DFT results

Within r²SCAN, Zr2CuIn (P4/mmm) is found to have a B0 of 111 GPa. Ba3(BO3)2 (barium orthoborate) (Pnnm) was studied in r²SCAN, where its Ba 5p electron count per atom (filled states) equals 5.9, its centre of gravity of the occupied Ba 5p states with respect to the top of the valence band equals -11.00 eV, its B 2p electron count per atom (filled states) equals 1.1, its centre of gravity of the occupied B 2p states with respect to the top of the valence band equals -3.86 eV, its O 2p electron count per atom (filled states) equals 5.2 and its centre of gravity of the occupied O 2p states with respect to the top of the valence band equals -2.31 eV. BaSr5Zn6 (Cmmm) was studied in r²SCAN, where its calculated bandgap equals 0.0 eV. Within r²SCAN, SrCuAl3 (I4mm) is found to have an EFG Vzz (Sr) of 3.12 ×10²¹ V/m², a ηQ(Sr) of 0.00, an unsigned quadrupole coupling constant (QCC) of Sr of 23.0 MHz, a max. NQR freq. (Sr) of 3.83 MHz, an EFG Vzz (Cu) of -0.73 ×10²¹ V/m² and a ηQ(Cu) of 0.00. Within r²SCAN, BaRhSn (C2/m) is found to have a bulk resistivity times mean free path along the axis where the product is largest of 77.3 ×10⁻¹⁶ Ω m². LaRu2CP (Cmcm) was studied in r²SCAN, where its mean atomic volume equals 16 Å³ per atom. Within r²SCAN, MnPd4Cu2Te (R-3m) is found to have an unsigned quadrupole coupling constant (QCC) of Cu of 5.85 MHz and a max. NQR freq. (Cu) of 2.92 MHz. Within r²SCAN+U, NaCuZr2F11 (P-1) is found to have an unsigned quadrupole coupling constant (QCC) of Cu of 135 MHz, a max. NQR freq. (Cu) of 68.6 MHz, an EFG Vzz (Zr) of 6.52 ×10²¹ V/m², a ηQ(Zr) of 0.46, an unsigned quadrupole coupling constant (QCC) of Zr of 27.7 MHz and a max. NQR freq. (Zr) of 8.02 MHz. La2NH3 (C2/m) was studied in r²SCAN, where its electron DOS effective mass equals 1.8 m_e, its 300 K effective density of conduction-band states NC equals 6e+19 cm⁻³, its splitting between the lowest and second-lowest conduction bands equals 0.94 eV, its mh* equals 2.7 m_e, its density of states effective mass of holes equals 5.3 m_e and its VB effective density of states at 300 K equals 3.1e+20 cm⁻³. Iridium-193 Mössbauer spectra of BaLaIr4Ge4 (P4/mmm) was studied in r²SCAN, where its Ir isomer shift δ (vs. Ir metal) equals -0.65 mm/s. Within r²SCAN, YbMn4Al8 (I4/mmm) is found to have a DOS at the Fermi level of 0.56 per eV per atom. Sc2FeCu (P4/mmm) was studied in r²SCAN, where its ε1 at 633 nm equals -1.7 and its imaginary part of the relative permittivity at 633 nm equals 11. Within r²SCAN, Sr(PF6)Cl (R3m) is found to have a band gap Eg neglecting spin-orbit coupling (r2SCAN) of 6.13 eV. Within r²SCAN+U shifted to the HSE06 gap, double perovskite Sm2NiMnO6 is found to have a n(0) of 2.32, an optical dielectric constant of 5.39, a refractive index at a wavelength of 589 nm of 2.45, a long-wavelength birefringence of 0.034, a refractive-index anisotropy at 589 nm of 0.043 and an Abbe number of 11. Y2RuGe (Amm2) was studied in HSE06, where its calculated bandgap equals 0.0 eV. FeCo6Ge (P-6m2) was studied in r²SCAN, where its lightness (L*) equals 84, its CIELAB red-green coordinate a* equals -1, its colour coordinate b* equals -1 and its colour coordinate C* (CIELAB) equals 1. Within r²SCAN+rVV10, KZn2Br5 (P21/m) is found to have a hole effective mass along the b axis of 2.3 m_e, an effective mass of holes at 9° to the ab-plane normal of 2.6 m_e and a hole band mass in a direction inclined at 9° to [100] of 10 m_e. Within r²SCAN+U, BaSrCeCrO6 (P1) is found to have a Ba 5p electron count per atom (filled states) of 5.9, a centre of gravity of the occupied Ba 5p states with respect to the top of the valence band of -10.84 eV, a Ce 5d electron count per atom (filled states) of 1.6, a centre of gravity of the occupied Ce 5d states with respect to the top of the valence band of -3.01 eV, a Ce 4f electron count per atom (filled states) of 0.9 and a centre of gravity of the occupied Ce 4f states with respect to the top of the valence band of -1.65 eV. Ca6Ag2Ga (Fmmm) was studied in r²SCAN, where its absorption cross section per particle volume (C_abs/V) for a small sphere immersed in water, 400 to 700 nm equals 57 μm²/μm³ and its absorption cross section per particle volume (C_abs/V) for a small sphere immersed in water, 700 to 1350 nm equals 5.3 μm²/μm³. Within r²SCAN, MgMnPd14 (P4/mmm) is found to have a Mn 3d contribution to N(EF) in states per eV per Mn atom of 0.097 and a Pd 4d contribution to N(EF) in states per eV per Pd atom of 1.06. ZnGa6Sn (P-1) was studied in r²SCAN, where its Sn 5s electron count per atom (filled states) equals 1.4, its band center ε_5s − EF of occupied Sn states equals -6.66 eV, its Sn 5p electron count per atom (filled states) equals 2.3 and its band center ε_5p − EF of occupied Sn states equals -3.52 eV. PdCuAg (Cmcm) was studied in r²SCAN, where its Pd 4d contribution to N(EF) in states per eV per Pd atom equals 0.24, its Cu 3d contribution to N(EF) in states per eV per Cu atom equals 0.12 and its Ag 4d contribution to N(EF) in states per eV per Ag atom equals 0.043. Within r²SCAN+rVV10, RhSnS4 (C2/m) is found to have a bulk resistivity times mean free path along the axis where the product is largest of 56.3 ×10⁻¹⁶ Ω m². C4H12CuN2O6 (C2/c) was studied in r²SCAN+rVV10, where its NN H–O separation equals 0.99 Å, its NN N–H separation equals 1.02 Å, its NN H–C separation equals 1.09 Å, its NN C–O separation equals 1.26 Å and its NN N–Cu separation equals 1.97 Å. Cs3NaU3S8 (R-3m) was studied in r²SCAN+rVV10, where its E_f equals -1.7 eV atom⁻¹. Within r²SCAN, Zr6Ir7Al16 (Fm-3m) is found to have a net magnetization of 0.0 μB/atom. FeRu2(CO)6Cl6·8H2O (P-1) was studied in HSE06, where its largest sphere-integrated Fe moment magnitude equals 3.52 μ_B. Within r²SCAN, MoCoB3 (Cmcm) is found to have a shortest B–B distance of 1.77 Å, a NN Co–B separation of 1.99 Å and a NN Mo–B separation of 2.33 Å. BaCdBiF (P4/nmm) was studied in r²SCAN+rVV10, where its E_f equals -2.0 eV atom⁻¹. Rb2PtAuO4 (Amm2) was studied in r²SCAN, where its mean atoms-in-molecules (AIM) charge on Rb equals 0.87 e, its mean atoms-in-molecules (AIM) charge on Pt equals 1.03 e, its mean atoms-in-molecules (AIM) charge on Au equals 1.09 e and its mean atoms-in-molecules (AIM) charge on O equals -0.97 e. Within r²SCAN, TlSb(SO4)2 (P-3) is found to have a calculated smallest direct gap of 4.43 eV and a calculated band gap including spin-orbit coupling of 4.11 eV. Within r²SCAN+rVV10, C13H16N2O2S (P-1) is found to have a NN H–N separation of 1.02 Å, a NN C–H separation of 1.08 Å, a NN C–O separation of 1.23 Å, a NN C–N separation of 1.35 Å, a shortest C–C distance of 1.38 Å and a NN C–S separation of 1.67 Å.